Formula & Case & Theory & Remark & Result \\
\hline
Ir(111) surface with a 1/4 ML (2×2) oxygen overlayer in fcc hollow sites & O atom (in C6H5CoO; bonded to C, and to Ir of the surface) of reacted CoCp(CO)2 (split into C6H5CoO (on Ir) and CO (on Ir)), coverage 0.98 per nm² & r²SCAN+rVV10 & other products may be lower & d_O-C 1.24 Å; distance from adsorbate O to the bonded surface Ir atom 2.20 Å; height relative to the topmost heavy atom of the surface before adsorption 0.9 Å \\
F dopant at the O site of amorphous In-Ga-O with cation ratio In:Ga = 1:2 & at an O site originally bonded to Ga at 1.78 Å, In at 2.05 Å, In at 2.12 Å & r2SCAN meta-GGA & a learned potential made the glass; not checked against measurements; one site in one model; in a larger cell the conduction band may take its electrons; includes a lasting rearrangement of the glass & (+1/-1) defect level below the bottom of the conduction band -0.54 eV \\
perovskite-type SrTiO$_3$/BaZrO$_3$ superlattice with (110) interfaces & 2 and 2 cation planes in turn, stress-free, space group P2, pseudocubic axes a ≤ b & DFT-LDA & the same calculation in PBEsol on the r2SCAN+rVV10 structure missed its lab check & ε$_∞$ along a 5.40; b-axis optical permittivity 5.44; cc component of the high-frequency dielectric tensor ε$_∞$ 5.06 \\
the reaction CHCNCH* → CHNCC* + H* on Al/Co-terminated CoAl(110) & - & r²SCAN+rVV10//rev-vdW-DF2 & not checked against measurements; the slab's lower magnetic state isn't used & reaction energy relative to isolated adsorbed species, without coadsorbate interactions 0.29 eV \\